ordered Sn0.25Si0.25Ge0.5 (P3m1), at 3 GPa by DFT-PBE -> atomic volume 24.5 Å³/atom
ordered Ge0.5Si0.5O2 (C2), +2.4% uniaxial strain along [100] by DFT-PBE -> a-axis length 9.226 Å, lattice constant b 5.095 Å, cell length c 8.455 Å, mass per unit volume 2.754 g/cm3, mean nearest-neighbour distance 1.684 Å, minimum distance from O to its nearest neighbors 1.624 Å
Mn4O5 (Cmcm) by DFT-PBE (remark: not the ground state) -> formation enthalpy -1.44 eV/atom
ordered W0.5Mo0.5S0.25Te1.75 (Pm), -1% uniaxial strain along [100] by rev-vdW-DF2 -> atomic volume 24.4 Å³/atom